monoclinic Sn<sub>3</sub>TiSe<sub>8</sub> (No. 10) | LDA (remark: doubtful: it includes the strain energy of another functional's geometry) | E<sub>form</sub>: -0.48 eV per atom
monoclinic Bi<sub>2</sub>ScYO<sub>8</sub> (No. 3) | PBEsol (remark: doubtful) | hole effective mass (harmonic mean over directions): 2.649 mₑ